r2SCAN-D4//ωB97X-D3(BJ) run on gas-phase dissociation MnCp2 → MnCp + Cp (remark: not checked against measurements; a ground state's spin is unsure) finished: D_0 = 2.92 eV
PBE0-D3(BJ)//ωB97X-D3(BJ) run on reaction IrI₃(g) → IrI₂(g) + I(g) (remark: not checked against measurements; includes a large, rough spin-orbit shift; a ground state's spin is unsure) finished: D_0 = 1.47 eV
ωB97M-V//ωB97X-D3(BJ) run on dissociation of gaseous W(C₂H₄)(CO)₅ into W(C₂H₄)(CO)₄ and CO (remark: not checked against measurements) finished: D_0 = 1.53 eV
CCSD(T)//ωB97X-D3(BJ) run on reaction ZrCl(OH)₃(g) → Zr(OH)₃(g) + Cl(g) (remark: not checked against measurements) finished: D_0 = 5.13 eV
r2SCAN-D4//ωB97X-D3(BJ) run on the gas-phase dissociation ZrMeF2 → ZrMeF + F (remark: not checked against measurements; a ground state's spin is unsure) finished: D_0 = 6.92 eV
ωB97M-V//ωB97X-D3(BJ) run on dissociation of gaseous TeO(OH)₂ into TeO(OH) and OH (remark: not checked against measurements) finished: D_0 = 3.15 eV
B2GP-PLYP-D3(BJ)//ωB97X-D3(BJ) run on gas-phase dissociation SbH2(NEtMe) → SbH2 + NEtMe (remark: not checked against measurements) finished: D_0 = 2.03 eV
ωB97M-V//ωB97X-D3(BJ) run on the gas-phase dissociation dmap → (CH3)2NCH2CHO + CH3, parent molecule: 1-dimethylamino-2-propoxyl radical (remark: not checked against measurements) finished: D_0 = 0.45 eV